[PBEsol+DMFT] YZrCo2 (P4/mmm), Ca substituting for Y, 1 in 8: highest long-lived on-site d-electron moment in the paramagnetic (PM) phase = 0.486 Bohr magnetons, largest unscreened (instantaneous) d-shell local moment = 1.501 Bohr magnetons
[PBEsol+DMFT] SrNbO3 (I4/mcm, tetragonal), neutral native oxygen interstitial (O_i), 30-atom cell: highest long-lived on-site d-electron moment in the paramagnetic (PM) phase = 0.174 Bohr magnetons, largest unscreened (instantaneous) d-shell local moment = 1.456 Bohr magnetons